DFT results

## CuS7SnY3 (P63), (11-20) face, Y termination above Y and 2 S, from the bulk band edges
r2SCAN results
electron affinity: 2.5 eV

## La3InS6 (P21212), (010) surface, ending in half a plane of In over S, from the bulk band edges
HSE06 results
electron affinity: 4.8 eV

## CdSnTe4Tl2 (I-42m), (110) face, a half layer of Tl termination above Te, from the bulk band edges
HSE06 results
electron affinity: 3.6 eV

## CoO6RuSr (P312), (10-11) face, 2 O termination above Ru, from the bulk band edges
r2SCAN+U results
electron affinity: 5.5 eV

## Mn3Nb(PO4)4 (P1), (101) surface, ending in O over O and O, from the bulk band edges
HSE06 results
electron affinity: 6.0 eV

## beta-Mo8O23, (010) face, a half layer of O termination above 4 Mo, from the bulk band edges
r2SCAN+U results
electron affinity: 5.6 eV

## Mn2GeS4 (Pnma), (110) surface, ending in 2 S over GeS2, from the bulk band edges
HSE06 results
electron affinity: 4.0 eV

## GaO5V2 (P-1), (01-1) face, Ga termination above a half layer of O, O and V, from the bulk band edges
r2SCAN results
electron affinity: 4.8 eV

## BiAuOTe (P4/nmm), (102) surface, ending in AuO over Te, from the bulk band edges
HSE06 results
electron affinity: 4.2 eV

## CaCuF4 (I4/mcm), (001) face, a half layer of Cu termination above 2 F, from the bulk band edges
HSE06 results
electron affinity: 3.7 eV

## chalcopyrite-type CuN2P, (101) face, a half layer of Cu termination above N, from the bulk band edges
r2SCAN results
electron affinity: 3.6 eV

## GaIrS (Pmn21), (011) face, a half layer of S termination above Ga, from the bulk band edges
r2SCAN results
electron affinity: 4.4 eV

## Ge3Se2Te (P3m1), (10-10) face, a half layer of GeSe termination above GeSe, from the bulk band edges
HSE06 results
electron affinity: 4.1 eV

## B4BaO7 (Pnma), (001) face, 4 O termination above BaB4O3, from the bulk band edges
r2SCAN results
electron affinity: -0.2 eV

## C2CaNiO6 (R-3), (0001) face, a half layer of Ni termination above CO3, from the bulk band edges
HSE06 results
electron affinity: 2.3 eV

## HfLa2O5 (Pnma), (001) face, O termination above La, from the bulk band edges
r2SCAN results
electron affinity: 0.8 eV